First-principles data

According to r²SCAN + Landauer transport, interstitial O at the asymmetric 22° grain boundary (10 -9 -1 7)/(5 -11 6 7) in hcp Ru (site ranked 129 of 136 from the most stable by a learned potential, 0.84 solute atoms per nm²) (remark: this method missed its lab check on pure metals' clean boundaries; the solute changed the boundary's structure) has a segregation-induced change in GB specific resistance of 0.061 fΩ m², a resistance–area product (RA) of 0.723 fΩ m², a mean probability of electron backscattering into the (10 -9 -1 7) grain for incidence from that grain of 52.9 %, a mean probability of electron backscattering into the (5 -11 6 7) grain for incidence from that grain of 54.0 % and a Landauer conductance per unit area of 0.7396 ×10¹⁵ S/m².

According to r2SCAN, a Zn atom (bonded to 4 O; 3.07 Å from the defect) at interstitial H (charge -1; as a hydroxyl; nearest metals Zn at 2.3 Å, Zn at 2.3 Å, Zn at 2.6 Å, Zn at 2.7 Å and Zn at 2.9 Å) in a-InZnO (In:Zn = 1:5) (remark: not checked against measurements; a learned potential made the glass; it may ionize in a larger cell; metals trap two of the electrons, and in HSE06 such forms are almost never as stable as charge +1; without the cell's charged background, about 0.2 eV higher per unit of positive charge; with the core hole its sign may differ) has a Zn 1s binding energy shift in the initial-state approximation, relative to the Zn mean in the pristine film of 0.08 eV and an initial-state Zn 1s core-level shift (CLS) from the same atom's binding energy in the pristine structure of -0.17 eV.